Simulation summary

Q: What does MACE-MPA-0 (machine-learned potential) give for a neutral Cu-on-Ta antisite defect (CuTa) in sulvanite-type copper tantalum selenide (32-atom cell, from the pure elements)?
A: The formation enthalpy is 3.79 eV.